DFT results

formula	space group	functional	D(EF) [per eV per atom]
Mg2AgZn2	C2/c	r²SCAN	0.26
Sr3In2Si2	Immm	r²SCAN	0.26
HfRuAl	P-62m	r²SCAN	0.66
YAu2Ga2	I4/mmm	r²SCAN	0.41
La3Mg3Pt2Cu	P-62m	r²SCAN	0.67
La3ZnO	Imma	r2SCAN+rVV10	0.62
MgHfAgIn	P4mm	r²SCAN	0.50
MoAlSb	I4mm	r²SCAN	0.094